First-principles data

non-crystalline 60.6HfO2·14.3Ta2O5·25.1SiO2; DFT-r2SCAN (remark: a learned potential made the glass); static relative permittivity ε_r: 13.970
non-crystalline 79.5ZrO2·20.5La2O3; DFT-r2SCAN (remark: a learned potential made the glass); static relative permittivity ε_r: 24.322
non-crystalline 70.4Ta2O5·14.8La2O3·14.8TiO2; DFT-r2SCAN (remark: a learned potential made the glass); static relative permittivity ε_r: 18.268
non-crystalline 61Al2O3·30.5SiO2·8.5Y2O3; DFT-r2SCAN (remark: a learned potential made the glass); static relative permittivity ε_r: 8.946
non-crystalline Sn6Se94; DFT-r2SCAN (remark: a learned potential made the glass); static relative permittivity ε_r: 8.480
amorphous La49Zr30Al21 oxide; DFT-r2SCAN (remark: a learned potential made the glass); static relative permittivity ε_r: 22.640
non-crystalline 75SiO2·16.9Al2O3·8.1B2O3; DFT-r2SCAN (remark: a learned potential made the glass); static relative permittivity ε_r: 4.545
non-crystalline 66SnO2·27SiO2·7ZnO; DFT-r2SCAN (remark: a learned potential made the glass); static relative permittivity ε_r: 10.802
amorphous Al61Ta30Zr9 oxide; DFT-r2SCAN (remark: a learned potential made the glass); static relative permittivity ε_r: 13.276
non-crystalline 33.3Ga2O3·66.7SnO2; DFT-r2SCAN (remark: a learned potential made the glass); static relative permittivity ε_r: 12.891
amorphous Si81Al19 oxynitride with 70% N; DFT-r2SCAN (remark: a learned potential made the glass); static relative permittivity ε_r: 8.134